1. cubic VNi (Pm3̄m), lattice parameters set to MoV values: DFT-r2SCAN (remark: without LO-TO splitting) highest Γ-point phonon frequency 201 cm^-1
2. rhombohedral MgPb₂N₆C₆O₆ (R3̄): DFT-HSE06 (remark: without LO-TO splitting) highest Γ-point phonon frequency 1588 cm^-1
3. Heusler GaFe₂Cr (Fm3̄m): DFT-r2SCAN (remark: doubtful; without LO-TO splitting) highest Γ-point phonon frequency 273 cm^-1
4. tetragonal HfGeO₄ (I4̄m2): PET-MAD-S 1.6 (machine-learned potential) (remark: without LO-TO splitting) highest Γ-point phonon frequency 751 cm^-1